cubic Y2O3 [Ia-3], Zr on Y's site next to a vacancy of O, charge 0, spin 1/2, on the Y site with 6 O at a mean 2.28 Å, about C1 symmetry, nucleus: Y with 5 O at 2.22 to 2.35 Å, 3.76 Å from the atom with the most spin | HSE06 hybrid DFT (remark: the isotropic part lacks core polarization) | A$_{iso}$(⁸⁹Y) -16.3 MHz | anisotropic ⁸⁹Y hyperfine parameter b (A∥ = a + 2b) -1.70 MHz